bare Mo(110) versus methylated amorphous SiO2 (a model of SiOCH), with 2.8 Si-CH3 and 1.4 OH per nm², initial uptake of bis(ethylcyclopentadienyl)ruthenium after the inhibitor acetylacetone (enol) (100 Pa; a full layer wherever it stays), precursor at 10 Pa by transition-state theory on optB88-vdW//r2SCAN+rVV10 (no better than guessing on published processes) (remark: r2SCAN+rVV10 missed its lab check on sticking probabilities; first steps on ideal surfaces, not a film's selectivity; one patch of a glass that a learned potential made; the limits are for a further step that takes 1 s or no time; the slab may have a lower form; this approach missed its lab check on selectivity; uptake on Mo(110) may be too high; uptake on SiOCH may be too high) => lower limit of log10 of the uptake rate on Mo(110) over that on SiOCH (150 °C) -10.9, upper limit of log10 of the uptake rate on Mo(110) over that on SiOCH (150 °C) -7.2